ωB97X-D3(BJ) run on the product complex of the gas-phase ligand exchange AlH(CH3)2 + SnCl4 → AlH(CH3)Cl + Sn(CH3)Cl3, singlet finished: Sn-C distance (bond that the reaction forms) = 2.10 Å, Sn-C Mayer bond order (bond that the reaction forms) = 1.10
PBE0-D3(BJ)/SMD//B3LYP-D4 with 12 explicit outer waters run on reaction [Bi(C2O4)(H2O)6]⁺ + C2O4²⁻ ⇌ [Bi(C2O4)2(H2O)4]⁻ + 2 H2O in aqueous solution, ligand, in any protonation state: oxalate (remark: the same calculation in ωB97M-V/SMD missed its lab check; the method's mean absolute error on like measurements is 3.3 log units) finished: log10 of the binding constant at 25 °C = 5.2
B3LYP-D4/C-PCM run on intermediate 1 in the cleavage of the Si-Si bond of SiF3-SiH2OH, a cluster model of silicon, by OH⁻ in water, 3 further explicit waters, etchant at 1 mol/L, associative path; at this point: adduct finished: Si-Si distance (bond to the leaving group) = 2.345 Å, Si-O distance (new bond) = 1.685 Å, angle between the new bond and the bond to the leaving group = 122 degrees
DFT (r2SCAN) run on baddeleyite-type hafnium oxide, complex of Ta replacing Hf and Si replacing Hf (TaHf–SiHf), charge -1, atom: Ta with 7 O at 1.98 to 2.25 Å, part of the defect finished: Bader charge of Ta (ground state) = 2.88 e
RPBE run on In2O3 (indium oxide) (Ia-3), C-type structure, uniaxial tensile stress along [111] (remark: not checked against measurements; earlier instabilities weren't tested) finished: engineering tensile strain at the peak stress = 11.1 %
ωB97M(2) with measured sublimation enthalpies run on reaction MoCp(CO)2(NO)(g) + 4 O2(g) → Mo(s) + 4 CO2(g) + 3 CO(g) + 5/2 H2(g) + 1/2 N2(g) (remark: the same calculation in ωB97M-V missed its lab check) finished: reaction enthalpy at 298 K = -16.84 eV
r²SCAN+rVV10 + harmonic transition-state theory on rescaled r²SCAN geometries and vibrations run on Ta (tantalum) (Im-3m), migration of the P interstitial, exposed to P2 at 1 bar, extrapolated from infinite dilution, ignoring compound formation (remark: not checked against measurements; beyond the dilute limit, so only a formal value) finished: log10 of the permeability in atoms/(m s) (100 °C) = 17.6, log10 of the permeability in atoms/(m s) (400 °C) = 17.8, log10 of the permeability in atoms/(m s) (800 °C) = 18.0
HSE06 ΔSCF on r²SCAN geometries run on amorphous mixed oxide of indium, gallium and zinc in the atomic proportions 3:1:2, metal with a share of the trapped electrons at interstitial H (charge -1; with two electrons trapped on metals) (remark: not checked against measurements; a learned potential made the glass; without the cell's charged background, about 0.2 eV higher per unit of positive charge; most sites may ionize in a larger cell; some sites aren't minima in HSE06; most sites include a lasting rearrangement of the glass; most sites are probably less stable than at charge +1) finished: core-level In 3d binding-energy shift (relative to its element's mean in the defect-free film, mean over 34 sites where that is In) = -0.51 eV, core-level In 3d binding-energy shift (relative to its element's mean in the defect-free film, lowest of 34 sites where that is In) = -1.31 eV, core-level In 3d binding-energy shift (relative to its element's mean in the defect-free film, highest of 34 sites where that is In) = -0.03 eV, core-level In 3d binding-energy shift (relative to its element's mean in the defect-free film, mean over the 16 sites where it's bonded to 4 O) = -0.44 eV, core-level In 3d binding-energy shift (relative to its element's mean in the defect-free film, mean over the 8 sites where it's bonded to 5 O) = -0.59 eV
r²SCAN+rVV10 run on SiO2 (amorphous, surface OH: 4.1 nm⁻²), band of the antisymmetric N-C stretch of CH3 bonded to N (mixed with the rock of CH3 bonded to N; one mode per cell) at the reacting site after the step O-H* + O-Hf(C5H5)(NMe2)2* → (O)2Hf(C5H5)(NMe2)* + HNMe2 (earlier: HfCp(NMe2)3 binds at O-H and loses NMe2 as HNMe2), 1.5 nm² surface cell (remark: one small patch, and a learned potential made the glass; the product may have lower forms) finished: share of the named motion in the band = 59 %
HSE06 ΔSCF run on Si2N2O layer on the (001) surface of silicon, Si atom (bonded to 1 O at 1.67 Å, 2 N at 1.73 to 1.77 Å and 1 Si at 2.36 Å; 1.3 Å from the defect's centre; 1.1 Å into the amorphous Si2N2O from the interface) at an O vacancy (charge 0; 0.5 Å into the amorphous Si2N2O from the interface) in a stack (remark: atoms' shifts narrowly missed their lab check; one small model of the interface; the frozen core made Si's shifts 12% too large in test molecules; includes this model's interface dipole) finished: core-level Si 2p binding-energy shift (relative to the mean line inside the Si without the defect) = 2.31 eV
rev-vdW-DF2//r²SCAN+rVV10 run on α-AlF3 (01-12) surface with one additional AlF3 unit on it, reaction Al(PEt3)* + 3 F* → AlF3(PEt3)(g) at the added Al atom (originally bonded to 5 F), 1.92 nm² supercell (remark: not checked against measurements; a state may be metastable) finished: desorption energy of the etch product = 2.34 eV
DFT (r2SCAN) run on single layer of SnS-type SnS, at +2% strain along the armchair axis with the other axis held, in a form that is relaxed from a start with the two planes slid opposite ways, and the metals close together between the chalcogens, on the polar form's lattice (remark: not checked against measurements) finished: energy relative to the polar form = 276.16 meV per 4-atom cell
DD-RSH-CAM run on AlGa3P4 (P-43m), Na replacing Al (NaAl), atomically ordered alloy finished: emission width at 300 K (electron capture at charge -1) = 0.31 eV
r²SCAN with half a core hole run on amorphous In-Ga-Zn oxide (In:Ga:Zn = 1:3:2), O atom (of a hydroxyl; neighbours Zn at 2.07 Å (which has 4 O), In at 2.12 Å (5 O); H at 0.974 Å; 0.97 Å from the defect) at interstitial H (charge +1; as a hydroxyl; nearest metals Zn at 2.4 Å, Zn at 2.5 Å, In at 2.6 Å, Ga at 2.6 Å and In at 2.7 Å), 1 eV broadening, energy scale calibrated to ZnO's measured peak (remark: such values missed their lab check; a learned potential made the glass) finished: onset of the O K-edge absorption (where the cross-section reaches 0.25 Mb) = 533.27 eV, centroid of the O K-edge absorption (over 528 to 548 eV) = 539.58 eV, peak energy of the O K-edge absorption (the only peak) = 539.0 eV
binary-encounter-Bethe (BEB) theory on G0W0 levels//ωB97X-D3(BJ) run on gaseous AlMe2I, name: iododimethylaluminium (remark: not checked against measurements) finished: electron energy at the peak of the ionization cross section = 60 eV
PBE0-D3(BJ) on r²SCAN+rVV10 geometries run on HfAl2O5 (amorphous), reaction Hf-O + HCl → Hf-Cl + H-O of one molecule with one Hf-O bond, attack at the Hf of one HfO7 unit, on a typical 2.07 Å bond whose leaving O is linked to 1 Al and 2 Hf at 109° and 114° to it (remark: a learned potential made the glass) finished: calculated gap of the cell at Γ (before the molecule comes) = 6.57 eV
PW6B95-D3(BJ)//ωB97X-D3(BJ) run on intermediate in the formation of SiH2(NH2)2 and HI from SiH2INH2 and NH3 by vapor-phase protonolysis, total spin 0, its only reacting bonds being the reactant-side H-N and the product-side Si-N (remark: not checked against measurements) finished: enthalpy at 298 K relative to the separated reactants = 2.9 kJ/mol
r²SCAN+rVV10 on rescaled rev-vdW-DF2 geometries run on Cl adatom on the mixed Co/Si-terminated CoSi2(110) surface, 1.2 Cl atoms per nm², energetically preferred site (remark: the same calculation in rev-vdW-DF2 missed its lab check on pure metals) finished: adsorption energy (Cl taken from gaseous HCl minus ½ H2, negative if exothermic) = -1.16 eV
hybrid DFT (HSE06) run on rock-salt magnesium oxide, Cd replacing Mg (CdMg), overall spin moment 1 μB when the defect charge is +1, 0 μB when it is 0 (remark: such values missed their lab check) finished: effective phonon energy (charge +1, along the +1/0 configuration coordinate) = 60 meV, relaxation energy (charge 0, from the geometry of charge +1) = 0.90 eV, Huang Rhys factor (charge 0, from the geometry of charge +1) = 12, effective phonon energy (charge 0, along the +1/0 configuration coordinate) = 68 meV, emission width at 0 K (electron capture at charge +1) = 0.64 eV
RPBE on r²SCAN geometries run on Al3Ru2 (I4/mmm), Bi diffusion via vacancies, starting from an Bi_Ru–V_Ru pair, whose minimum-energy arrangement puts Bi on the Al sublattice (remark: not checked against measurements; an upper bound; activation energies built on it missed their lab check) finished: migration barrier (within the (001) plane) = 3.25 eV, upper bound on the migration barrier (in all three dimensions) = 6.79 eV, top of the highest hop in which the guest moves (above the lowest guest-vacancy pair) = 1.88 eV
PBE0-D3(BJ)//ωB97X-D3(BJ) run on gas-phase ligand exchange Cu(P(CH3)3)(acac) + AlCl3 → Cu(P(CH3)3)Cl + Al(acac)Cl2, acac: acetylacetonate (remark: not checked against measurements; a lower saddle may exist) finished: activation enthalpy at 298 K (from separated reactants, singlet path) = -167.6 kJ/mol
r²SCAN molecular dynamics run on GaSb (gallium antimonide) (F-43m), recoil event initiated on the antimony sublattice, single 14.3 eV recoil along [-0.2 -1 -0.57] in a 144-atom cell at 0 K, 4-fold Ga coordination, launched 29° from the vector to a bonded neighbour, initial line of flight passing 1.3 Å from the Ga atom 2.3 Å ahead finished: distance of the struck atom from its site (at 78.31 fs) = 2.31 Å, distance of the struck atom from its site (at 115.21 fs) = 2.76 Å, distance of the struck atom from its site (at 175.62 fs) = 2.89 Å, distance of the struck atom from its site (at 258.12 fs) = 2.77 Å, distance of the struck atom from its site (at 385.62 fs) = 2.08 Å, distance of the struck atom from its site (at 573.12 fs) = 0.96 Å
rev-vdW-DF2 run on adsorbed SiH4 + adsorbed Br → adsorbed SiH3 + adsorbed HBr on Si-terminated Mo5Si3(110) (remark: not checked against measurements) finished: reaction energy (each species adsorbed separately) = 1.30 eV
PBEsol ΔSCF on r²SCAN+rVV10 geometries run on clean (010) surface of β-Ga2O3, Si atom (in H5Si2; bonded to 3 H and Si) of reacted Si2H6 (split into H5Si2 (on O) and H (on Ga)), areal coverage of 0.73 per square nanometer (remark: its lab check passed, but had no case like this; the surface is metastable, as it has a lower form; other products may be lower) finished: core-level Si 2p3/2 binding energy (from the vacuum level of the adsorbate-free surface, calibrated to one measured line) = 106.75 eV
hybrid DFT (HSE06) run on wurtzite beryllium oxide, F replacing O (FO), overall spin moment 1 μB when the defect charge is 0, 0 μB when it is -1 (remark: one charge is never the lowest (negative U)) finished: transition level above valence band (0/-1) = 7.35 eV, transition level below conduction band (0/-1) = 2.21 eV
HSE06-D3(BJ)//r²SCAN+rVV10 run on Si0.5Ge0.5(100), with OH on each dimer's Si and H on its Ge, on alternate sides of the row, etch step (*GeH)(*Si)2Si(OH) + H2O(g) + H2O(g) → (*GeH)(*Si)Si(OH)2 + *SiH + H2O(g) (H2O breaking the Si-Si back bond, with a second H2O as the proton's relay), at the Si that starts bonded to O at 1.66, Si at 2.35, Si at 2.36 and Ge at 2.47 Å, whose 2.36 Å bond breaks, 1.22 nm² cell (remark: not checked against measurements; one random arrangement of the alloy) finished: co-adsorption energy of both molecules before reaction (negative if bound) = -1.25 eV, reaction energy (from the separated reactants to the separated products) = -0.43 eV, reaction energy (from the separated reactants to the adsorbed products, before desorption) = -1.05 eV, desorption energy of the gaseous product = 0.63 eV
PBEsol on r²SCAN+rVV10 geometries run on substrate-free ZrO2 film with a thickness of 8 cation layers, cut parallel to the (001) plane of the polar Pca21 crystal, Ps along c, 1 × (OH⁻ on the + face, H⁺ on the − face) adsorbed per cell of area 27 Å² (remark: not checked against measurements; rough, as the bare film leaves this phase) finished: energy change from the bare film (per pair of charges put on the faces, taking up H2O, negative if favorable) = -0.546 eV
LAK on r²SCAN geometries run on non-crystalline In-Ga oxide of metal composition In:Ga = 1:5, O atom (bonded to 1 In and 2 Ga; 2.17 Å from the defect) at an O vacancy holding two H (charge +2; as one H on metal and a hydroxyl; the missing O was bonded to 1 In and 2 Ga; nearest metals Ga at 1.8 Å, Ga at 1.9 Å, In at 2.5 Å, Ga at 3.2 Å and Ga at 3.6 Å) (remark: such values missed their lab check; a learned potential made the glass) finished: quadrupole coupling C_Q of ¹⁷O = 6.17 MHz
DFT (r2SCAN) run on amorphous In-Ga-Zn oxide (In:Ga:Zn = 2:1:3), In atom (bonded to 5 O at 2.05 to 2.21 Å), defect-free, quenched sample 7 (remark: such values missed their lab check, which had only other elements; a learned potential made the glass) finished: quadrupole coupling C_Q of ¹¹⁵In = 103 MHz, field-gradient asymmetry η = 0.33
TASK on r²SCAN geometries run on cubic BN (F-43m) with Se on 3.12% of the N sites (2.7×10²¹ cm⁻³), periodic array of neutral dopants, at the undoped r2SCAN lattice, no spin-orbit coupling (remark: not checked against measurements) finished: shift on doping of the lowest level into which the valence band edge splits = -1.240 eV, spectral weight of the lowest level into which the valence band edge splits = 9 %, shift on doping of the second-lowest level into which the valence band edge splits = 0.181 eV, spectral weight of the second-lowest level into which the valence band edge splits = 88 %
r²SCAN+rVV10 run on SiMe3(NMe2) adsorbed on bare tetragonal SrTiO3(001), TiO2-ended, non-dissociative adsorption, θ = 0.83 nm⁻² (remark: the real surface's reconstruction is left out; at best metastable, as a reacted form is lower in r2SCAN+rVV10) finished: shortest bond from adsorbate N to surface Ti = 2.30 Å, largest change in Si-N bond length on adsorption = 0.075 Å, largest change in C-N bond length on adsorption = 0.036 Å, largest change in C-H bond length on adsorption = -0.011 Å
RPBE on r²SCAN geometries run on La_Ta in a-Ta50C25N25, site average (remark: not checked against measurements; a learned potential made the glass) finished: substitution energy (against bulk La and bulk Ta) = 2.16 eV